[LAK on r2SCAN geometries] InGaZnO₄ (amorphous, low density, 5.24 g/cm³), H atom (of a hydroxyl; nearest O at 0.972 and 2.24 Å; its O has Ga at 1.88 Å (which has 4 O), Zn at 2.17 Å (4 O)) at interstitial H (charge +1; as a hydroxyl; nearest metals Ga at 2.4 Å, Zn at 2.7 Å, Zn at 2.9 Å, Zn at 2.9 Å and Ga at 3.1 Å) (remark: such values missed their lab check, which had only other elements; a learned potential made the glass): ²H quadrupole coupling constant C_Q = 0.280 MHz, asymmetry parameter of the nuclear quadrupole interaction = 0.07
[rev-vdW-DF2//r2SCAN+rVV10] F/α-cristobalite SiO₂(101) at a coverage of 4.9 nm⁻², etch step (*O)3SiF + HF(g) + HF(g) → (*O)2SiF2 + *OH + HF(g) (HF breaking the Si-O back bond, with a second HF as the proton's relay), 1.63 nm² cell (remark: not checked against measurements): E(slab with both reactants co-adsorbed) − E(slab) − ΣE(isolated molecules) = -0.61 eV, energy of the separated products relative to the separated reactants = 0.19 eV, ΔEr for the most favorable site identified (isolated reactants → isolated products) = -0.30 eV, adsorbed product complex energy with respect to the isolated reactants = -0.12 eV
[HSE06] c-Si, F_Si defect: shortest F–Si bond length, q = +1 = 1.65 Å, magnitude of the F displacement from its lattice site for defect charge +1 = 0.85 Å, shortest F–Si bond length, q = 0 = 1.64 Å, magnitude of the F displacement from its lattice site for defect charge 0 = 0.90 Å, shortest F–Si bond length, q = -1 = 1.65 Å, magnitude of the F displacement from its lattice site for defect charge -1 = 1.22 Å
[LDA] polar Pca2₁ orthorhombic HfO₂, clamped to the polar phase's (111) plane at +3% biaxial strain, in its own lowest orientation (remark: not checked against measurements): shortest lattice parameter of the pseudocubic cell = 5.041 Å, intermediate pseudocubic lattice constant = 5.044 Å, longest pseudocubic axis = 5.253 Å
[harmonic transition-state theory on rev-vdW-DF2] BHCl* dissociation to BH* + Cl* at the (0001) surface of ruthenium (remark: this method missed its lab check on barriers): decadic logarithm of the forward rate coefficient in s⁻¹ at 200 °C = 8.7, decadic logarithm of the forward rate coefficient in s⁻¹ at 300 °C = 9.4, decadic logarithm of the forward rate coefficient in s⁻¹ at 400 °C = 9.9, log10 of the reverse rate constant in s⁻¹ at 300 °C, per site at unit coverages = 4.8